compound, symmetry, case, functional, remark, result
Cr8Cu3S16Sn, No. 160, at 600 K, r²SCAN, "metallic, and in good metals electrons carry most of the heat; the lattice part leaves out scattering by electrons, so may be too high", "single-grain lattice thermal conductivity κl (a axis, 100 nm grain) 3.3 W/m·K; lattice contribution to the thermal conductivity along b within one grain of size 100 nm 3.3 W/m·K; intragrain lattice thermal conductivity along c for a grain size of 100 nm 3.2 W/m·K"
HgGa4As4Se, R3m, -, HSE06 + spin-orbit coupling, -, undoped electrical conductivity over relaxation time at 600 K 0.00039 ×10¹⁸ per Ω m s; undoped electrical conductivity over relaxation time at 900 K 0.014 ×10¹⁸ per Ω m s
α-quartz-type FeO4P, -, -, r2SCAN+U, -, average frequency weighted by the Fe partial VDOS 273 cm⁻¹; average frequency weighted by the P partial VDOS 631 cm⁻¹; average frequency weighted by the O partial VDOS 503 cm⁻¹
InS4ScZn, No. 74, at 300 K, r²SCAN, -, "single-grain lattice thermal conductivity κl (a axis, 100 nm grain) 3.1 W/m·K; lattice contribution to the thermal conductivity along b within one grain of size 100 nm 2.5 W/m·K; intragrain lattice thermal conductivity along c for a grain size of 100 nm 2.4 W/m·K"
BaO6PdSe2, No. 15, -, r²SCAN, without LO-TO splitting, ω_max(Γ) 843 cm⁻¹
Er3LaS6, No. 11, at 600 K, r²SCAN, -, "single-grain lattice thermal conductivity κl (a axis, 100 nm grain) 1.1 W/m·K; lattice contribution to the thermal conductivity along b within one grain of size 100 nm 1.8 W/m·K; intragrain lattice thermal conductivity along c for a grain size of 100 nm 1.4 W/m·K"
InSbS, C2/m, holes, r2SCAN + spin-orbit coupling, "The undoped crystal's own electrons and holes change the coefficient by 10 μV/K or more up to 10¹⁸ per cm³ at 900 K, and the second set's often at heavier doping and lower temperature too. Those values hang on the gap, and on giving electrons and holes the same relaxation time. r2SCAN usually makes a gap too narrow. HSE06 gives these bands a gap of 1.34 eV", thermopower at 900 K for a doping level of 1e+18 cm⁻³ 619 μV/K; thermopower at 900 K for a doping level of 1e+19 cm⁻³ 434 μV/K; thermopower at 900 K for a doping level of 1e+20 cm⁻³ 242 μV/K; thermopower at 900 K for a doping level of 1e+21 cm⁻³ 91 μV/K
Hg2ZnS3, Cmc21, -, r²SCAN, without LO-TO splitting, ω_max(Γ) 312 cm⁻¹
AgScCr2O8·2H2O, P-1, -, r²SCAN, -, heat of formation -1.72 eV per atom
O7PbZr3, No. 11, conduction-band electrons, r2SCAN + spin-orbit coupling, -, thermopower at 600 K for a doping level of 1e+18 cm⁻³ -622 μV/K; thermopower at 600 K for a doping level of 1e+19 cm⁻³ -424 μV/K; thermopower at 600 K for a doping level of 1e+20 cm⁻³ -231 μV/K; thermopower at 600 K for a doping level of 1e+21 cm⁻³ -59 μV/K
H6PtSr2, No. 64, at 300 K, r²SCAN, -, 50% thermal conductivity accumulation frequency 44 cm⁻¹; 90% thermal conductivity accumulation frequency 136 cm⁻¹
SrPo, Fm-3m, -, r2SCAN+rVV10 and r2SCAN, -, ⟨ħω_LO⟩ 18 meV
Mo2O8Ta, No. 8, -, r2SCAN+U and HSE06, signs depend on the cell's orientation, piezoelectric tensor component e11 -0.55 C/m²; piezoelectric tensor component e12 0.60 C/m²; piezoelectric tensor component e13 -0.21 C/m²; piezoelectric tensor component e15 -0.50 C/m²; piezoelectric tensor component e24 -0.24 C/m²; piezoelectric tensor component e26 0.08 C/m²
Ca2O16Ti7, No. 148, -, r²SCAN, -, "ωLO,max 779 cm⁻¹"
CaOSZn, No. 62, -, r²SCAN, -, vibrational Helmholtz energy A_vib at 50 K 47 meV/atom; vibrational Helmholtz energy A_vib at 100 K 45 meV/atom; vibrational Helmholtz energy A_vib at 200 K 32 meV/atom; vibrational Helmholtz energy A_vib at 298 K 10 meV/atom; vibrational Helmholtz energy A_vib at 600 K -97 meV/atom; vibrational Helmholtz energy A_vib at 1000 K -298 meV/atom
AgMg2Pt, No. 225, -, PBEsol + spin-orbit coupling, -, ħΩ_p 7.3 eV; Fermi-surface rms of the electron group velocity 1.02 ×10⁶ m/s; electron–phonon coupling-weighted log-average phonon energy ħω_log 9.9 meV; ħω̄_2 16 meV; Eliashberg function moment 2∫ω α²F(ω) dω 67 meV²; median phonon energy weighted by α²F(ω)/ω 9.4 meV